Simulation summary

## amorphous In-Zn oxide (In:Zn = 1:1), O atom (bonded to 2 In and 2 Zn; 2.84 Å from the defect) at an O vacancy holding one H (charge +1; as H on metal; the missing O was bonded to 1 In and 3 Zn; nearest metals Zn at 1.9 Å, In at 1.9 Å, Zn at 2.1 Å, Zn at 2.6 Å and Zn at 3.3 Å)
HSE06 on r²SCAN geometries results
remark: such values missed their lab check; a learned potential made the glass
NQCC C_Q for ¹⁷O: -2.90 MHz

## wurtzite GaN with Gd on 16.7% of the cation sites, (0001) film at +3% biaxial strain, one quasi-random Ga40Gd8N48 cell, single domain
DFT-r2SCAN results
remark: the same calculation in r2SCAN+rVV10 missed its lab check
piezoelectric strain coefficient d<sub>33</sub>,f of a clamped thin film, normal to the film plane: 6.55 pm/V

## the reaction BH2F* → BH2* + F* on Rh(211)
rev-vdW-DF2 results
remark: not checked against measurements
reaction energy with each species adsorbed separately: 0.49 eV

## solid Si3O2Cl8 (SMILES Cl[Si](Cl)(Cl)O[Si](Cl)(Cl)O[Si](Cl)(Cl)Cl), molecular solid, orthorhombic Pnma, 4 formula units per unit cell
r²SCAN+rVV10//rev-vdW-DF2 results
remark: the same calculation in rev-vdW-DF2 missed its lab check on differences between like compounds
E<sub>sub</sub> (no ZPE or thermal corrections): 92.7 kJ/mol
ΔH<sub>sub</sub>(298 K): 87.8 kJ/mol

## GaN:Mg (rock salt, 6.25 cation% Mg, 2.08% of N sites vacant for charge compensation), σ = 0, single SQS configuration, Ga<sub>45</sub>Mg<sub>3</sub>N<sub>47</sub>
DFT (LDA) results
remark: not checked against measurements
cell length a: 4.194 Å

## trisilylamine adsorbed on bare amorphous InGaZnO4, coverage 0.86 × 10¹⁴ cm⁻², molecular state
RPBE-D3//r²SCAN+rVV10 results
remark: not checked against measurements; one small patch, and a learned potential made the glass; at best metastable, as a reacted form is lower in r2SCAN+rVV10
adsorbate binding energy E<sub>b</sub> (more negative = stronger binding): -1.47 eV

## Mo(CO)<sub>2</sub>(a) → Mo(CO)(a) + CO(a) on nitrogen-precovered molybdenum (110) at 10.7 N nm⁻², in-plane cell area 1.12 nm²
optB88-vdW//rev-vdW-DF2 results
remark: the same calculation in rev-vdW-DF2 missed its lab check on clean surfaces' barriers; the layer has a lower arrangement that the search missed; the barrier may be too high, as the path starts above the reactants' lowest state; the surface itself rearranges; the layer rearranges into a higher form than its reference, and a lower one may exist; the clean surface's value is doubtful
transition-state energy relative to that on the clean surface, both referenced to the gas phase: 2.14 eV

## wurtzite CoO(0001) with 5.7 bridging OH per nm² (a model of cobalt's native oxide), reaction Ru(tmm)(CO)3 → Ru(tmm)(CO)2* + CO (Ru(tmm)(CO)3 = tricarbonyl(trimethylenemethane)ruthenium) at a full inhibitor layer of acetylacetone (enol) (bound by Hacac + OH* → C5H7O2* + H2O; 2.8 per nm²), 1.40 nm² cell
optB88-vdW//r²SCAN+rVV10 results
remark: not checked against measurements; this method nearly closes the oxide's gap
reaction energy from the separated reactants to the adsorbed products: 1.20 eV
reaction energy from the separated reactants to the separated products: 1.38 eV

## NH<sub>2</sub>/H-terminated Si(100)-(2×1) (one of each per dimer, all NH<sub>2</sub> on one side of the row), etch step (*Si)2(*SiH)Si(NH2) + HF(g) → (*Si)2SiF(NH2) + *SiH2 (HF breaking the Si-Si dimer bond), simulation cell of 1.18 nm²
r²SCAN+rVV10 results
transition-state shift in the cell's outward dipole moment, referenced to the surface before the step: -0.10 e Å
transition-state Hirshfeld charge of the reacting fluorine atom: -0.23 e
transition-state Hirshfeld charge of the reacting hydrogen atom: 0.00 e
out-of-plane dipole change per cell with the reaction products still adsorbed (relative to the surface before reaction, positive outwards): 0.04 e Å

## clean TiN(100) surface, full inhibitor layer of benzenethiol (bound by PhSH → C6H5S* + ½ H2), supercell area 1.78 nm², surface density 2.8 molecules per nm²
r²SCAN+rVV10 results
diameter of the largest gap after removing the most weakly bound molecule: 2.6 Å
vdW surface coverage fraction: 0.94
widest opening diameter: 1.2 Å
mean height of the topmost atoms of the molecules above the surface: 4.6 Å

## process IrI<sub>2</sub>(g) + e⁻ → IrI(g) + I⁺(g) + 2e⁻
PBE0-D3(BJ)//ωB97X-D3(BJ) results
remark: not checked against measurements; includes a large, rough spin-orbit shift
thermodynamic threshold (T = 0 K): 13.25 eV

## Ru(0001) slab with a CH<sub>3</sub>O adsorbate layer, in-plane cell area 1.02 nm²
rev-vdW-DF2 results
surface work function at 5.9 adsorbates/nm²: 3.33 eV
mean net charge per adsorbate from Bader analysis, coverage 5.9 per nm²: -0.51 e
surface work function at 6.9 adsorbates/nm²: 3.22 eV
mean net charge per adsorbate from Bader analysis, coverage 6.9 per nm²: -0.52 e
surface work function at 7.9 adsorbates/nm²: 3.50 eV
mean net charge per adsorbate from Bader analysis, coverage 7.9 per nm²: -0.50 e

## reaction HF* → F* + H* on Al-terminated θ-CuAl2(001) precovered with 10.9 F per nm², in-plane cell area 1.46 nm²
r²SCAN+rVV10//rev-vdW-DF2 results
remark: the same calculation in rev-vdW-DF2 missed its lab check on clean surfaces' barriers; the surface itself rearranges; the layer has a lower arrangement that the search missed; the barrier may be too high, as the path starts above the reactants' lowest state; counts from the reactant's rearranged layer; the top may be too high, as its layer is in a higher form than the reactant's; the search may have missed a lower arrangement of the layer; may include a further rebuilding of the surface; the saddle is mainly another motion than the bond's breaking
activation energy of the reverse reaction from the separately adsorbed products: 3.96 eV

## an extra Cu atom in amorphous Si4O5N2, mean over cells' lowest sites
DD-PBE0 on r²SCAN geometries results
remark: not checked against measurements; a learned potential made the glass
trap level E<sub>t</sub> − E<sub>v</sub> (+2/+1): 1.46 eV

## sapphire (Al<sub>2</sub>O<sub>3</sub>), Al-site Ag (Ag<sub>Al</sub>)
DD-RSH-CAM results
highest stable charge state: 2 e
lower limit of the stable charge states: -2 e

## Li2AgIn in F-43m
DFT-PBEsol results
remark: not checked against measurements
spin-summed Fermi surface area: 31.9 Å⁻²
average Fermi velocity: 10.9 ×10⁵ m/s
g(E<sub>F</sub>), electronic density of states per atom at the Fermi level: 0.320 states/(eV atom)

## gas-phase dissociative electron attachment e⁻ + GeCl3(StBu) → GeCl2(StBu) + Cl⁻
PBE0-D3(BJ)//ωB97X-D3(BJ) results
remark: not checked against measurements
thermodynamic threshold (T = 0 K): 0.19 eV

## interstitial O in amorphous In-Ga-Zn oxide (In:Ga:Zn = 3:1:2), charge 0, as a peroxide ion, with O bonded to Zn at 2.16 Å, In at 2.21 Å, In at 2.40 Å, and O bonded to In at 2.12 Å, In at 2.25 Å
DFT-r2SCAN results
remark: a learned potential made the glass
d_O–O: 1.478 Å
wavenumber of the highest harmonic normal mode of the defect in a frozen host: 873 cm⁻¹
avg. Bader charge per atom of that O: -0.70 e

## single SnS<sub>2</sub> sheet on a polar monolayer Ga<sub>2</sub>S<sub>3</sub> substrate of the α-In<sub>2</sub>Se<sub>3</sub> structure type, 1×1 top layer, 1×1 polar bottom layer strained to fit, its intrinsic dipole pointing to SnS<sub>2</sub> above its fourfold side
optB86b-vdW results
remark: not checked against measurements
VB edge position relative to E<sub>vac</sub> on the upper side: -5.734 eV
conduction band edge with respect to the vacuum level above the slab: -5.379 eV

## C14 Laves phase KPb<sub>2</sub>, DFT-r2SCAN optimised crystal structure
r²SCAN with spin–orbit coupling + Boltzmann transport with a constant mean free path results
remark: the same calculation in r2SCAN missed its lab check
ordinary low-field Hall coefficient R<sub>H</sub> for B ∥ a at 295 K (negative for electrons): -1.16 ×10⁻¹⁰ m³/C
normal Hall coefficient at 295 K in a weak magnetic field parallel to c (negative for n-type conduction): -1.26 ×10⁻¹⁰ m³/C
295 K ordinary Hall coeff. (low field, avg. over directions, − for electrons, + for holes): -1.20 ×10⁻¹⁰ m³/C

## gas-phase reaction Be(OtBu)2 → Be(OH)(OtBu) + Me2C=CH2
r²SCAN-D4//PBE0-D3(BJ) results
remark: not checked against measurements
reaction enthalpy at 298 K: 61.6 kJ/mol

## SiH<sub>3</sub>CH<sub>2</sub>CH<sub>2</sub>SiH<sub>2</sub>⁻ formation by electron attachment to gas-phase (CH<sub>2</sub>SiH<sub>3</sub>)<sub>2</sub> with loss of a neutral hydrogen atom, parent molecule: 1,4-disilabutane
r²SCAN-D4//ωB97X-D3(BJ) results
remark: not checked against measurements
thermodynamic threshold (T = 0 K): 2.43 eV

## bare Cu(111), inhibitor layer of acetylacetone (enol) (bound by Hacac → C5H7O2* + ½ H2), 1.48 nm² cell, 0.7 molecules per nm²
r²SCAN+rVV10 results
⟨d(O–Cu)⟩ for bonds to the surface: 2.14 Å
mean Bader charge of the largest adsorbed fragment of a molecule: -0.73 e
supercell dipole moment change from the uninhibited surface, positive when the positive end points to the vacuum: 0.81 e Å

## C in Fd-3m, Si on C's site next to interstitial H, charge +1, C1 symmetry, local vibrational mode: the highest of 2, an asymmetric C-H-C stretch
DFT-r2SCAN results
fraction of the mode's kinetic energy localized on the defect's H atom: 0.97
angle between ⟨111⟩ and the displacement of the defect H atom: 1 °